First-principles data

## B$_5$PAs$_3$Sb (R3m), neutral lithium interstitial (Li$_\text{i}$), 40-atom supercell, referenced to the pure elements
PBEsol results
defect formation energy: 1.06 eV

## In$_3$Ga$_3$P$_2$As$_4$ (P1), neutral arsenic vacancy (VAs) (site 3 of 4), 24-atom supercell, referenced to the pure elements
LDA results
remark: doubtful: it includes the strain energy of another functional's geometry
defect formation energy: 2.24 eV

## AcScO$_3$ (Imma), neutral actinium-on-scandium antisite defect (AcSc), 30-atom supercell, referenced to the pure elements
optB86b-vdW results
remark: doubtful: it includes the strain energy of another functional's geometry
defect formation energy: 4.44 eV

## MgPd$_2$Zn (P4/mmm), neutral palladium-on-zinc antisite defect (PdZn), 32-atom supercell, referenced to the pure elements
PBEsol results
defect formation energy: 0.84 eV

## Ti$_2$MoAlC$_2$ (P6$_3$mc), neutral aluminum-on-titanium antisite defect (AlTi) (3-fold site), 48-atom supercell, referenced to the pure elements
r2SCAN+SOC results
remark: doubtful: it includes the strain energy of another functional's geometry
defect formation energy: 1.91 eV

## Fe$_2$CoNi$_5$ (Pbam), neutral nickel vacancy (VNi) (site 2 of 3), 32-atom supercell, referenced to the pure elements
SevenNet-0 (machine-learned potential) results
defect formation energy: 1.20 eV

## La$_2$Pd$_5$P$_2$ (P4/mmm), neutral carbon interstitial (C$_\text{i}$), 36-atom supercell, referenced to the pure elements
HSE06 results
remark: doubtful: it includes the strain energy of another functional's geometry
defect formation energy: 1.94 eV

## KInTe$_2$ (I4/mcm), neutral tellurium-on-indium antisite defect (TeIn), 32-atom supercell, referenced to the pure elements
r²SCAN results
defect formation energy: 2.74 eV

## CsNa$_2$H$_2$F (Immm), neutral hydrogen vacancy (VH), 30-atom supercell, referenced to the pure elements
BEEF-vdW results
remark: doubtful: it includes the strain energy of another functional's geometry
defect formation energy: 1.17 eV

## NbRuCoNi (Pmmm), neutral niobium vacancy (VNb), 32-atom supercell, referenced to the pure elements
SevenNet-l3i5 (machine-learned potential) results
defect formation energy: 2.27 eV

## Ga$_5$AlN$_6$ (C222), neutral fluorine interstitial (F$_\text{i}$), 24-atom supercell, referenced to the pure elements
vdW-DF results
remark: doubtful: it includes the strain energy of another functional's geometry
defect formation energy: 1.97 eV

## Y$_2$Sc$_3$In$_3$N$_8$ (Cmm2), neutral scandium vacancy (VSc) (site 1 of 2), 32-atom supercell, referenced to the pure elements
PET-OMat-S (machine-learned potential) results
defect formation energy: 8.02 eV